DFT-PBE run on Mg2CuO3 (Immm) finished: maximum distance from Mg to its first-shell neighbors = 2.122 angstrom
DFT (r2SCAN) run on CdSnMgO3 (Pmm2) finished: maximum distance from Mg to its first-shell neighbors = 1.994 angstrom
DFT-PBE run on MgPb2S2Se (Immm), -2.4% biaxial strain in the (001) plane finished: maximum distance from Mg to its first-shell neighbors = 2.874 angstrom, strain component in the direction normal to (001) = 1.777 %
DFT-PBE run on MgZrTa2O8 (#8), +1% biaxial strain in the (001) plane finished: maximum distance from Mg to its first-shell neighbors = 2.247 angstrom, strain component in the direction normal to (001) = -0.531 %
DFT-PBE run on Mg14SiBi (#38), -1.5% biaxial strain in the (001) plane finished: maximum distance from Mg to its first-shell neighbors = 3.314 angstrom, strain component in the direction normal to (001) = 1.708 %
DFT-PBE run on Ca3MgF8 (#65), -3% biaxial strain in the (010) plane finished: maximum distance from Mg to its first-shell neighbors = 2.249 angstrom, strain component in the direction normal to (010) = 1.526 %
DFT (LDA) run on MgZn2O3 (#8), +0.75% biaxial strain in the (001) plane finished: maximum distance from Mg to its first-shell neighbors = 1.959 angstrom, strain component in the direction normal to (001) = -0.907 %
DFT-PBEsol run on Mg6Zn2Te7Se (#44), -1.5% biaxial strain in the (001) plane finished: maximum distance from Mg to its first-shell neighbors = 3.066 angstrom, strain component in the direction normal to (001) = 1.141 %